Computed values

formula & symmetry & functional & result & lab value \\
\hline
KCaBr₃ (potassium calcium bromide) & Cmcm & r2SCAN meta-GGA & average volume per atom 32.3 Å³/atom & - \\
monoclinic Ga2S3 & Cc & r²SCAN+rVV10 & computed E_gap 2.34 eV & band gap = 3.2 eV \\
LiY2O2N & P-3m1 & r2SCAN meta-GGA & density ρ 4.89 g/cc; decomposition energy (negative if stable) 76 meV atom⁻¹; E_coh 6.07 eV atom⁻¹ & - \\
B33 ZrPd & - & r2SCAN meta-GGA & total magnetic moment per atom 0.00 μB per atom & - \\
magnesium–arsenic complex in Al₈Ga₂₈N₃₆ & - & HSE06 momentum matrix elements and transition energies & electron capture coefficient (radiative) 0.564 10⁻¹³ cm³/s & - \\
TiSnF6 & R-3 & r²SCAN+rVV10 & total magnetic moment per atom 0.00 μB per atom & - \\
KPd3In2 & P6/mmm & r2SCAN meta-GGA & average volume per atom 21.3 Å³/atom & - \\
KNa₂Sc₂O₄F & R3̄m & BEEF-vdW & average volume per atom 13.1 Å³/atom & - \\